Calculated properties

Q: What does HSE06 with spin–orbit coupling give for hole transport in monoclinic Ba₂SrGa₂As₄ (space group C2/m)?
A: The highest power factor over relaxation time (300 K) is 8.2 ×10¹⁰ W/(m K² s), the highest power factor over relaxation time (600 K) is 24 ×10¹⁰ W/(m K² s) and the highest power factor over relaxation time (900 K) is 35 ×10¹⁰ W/(m K² s).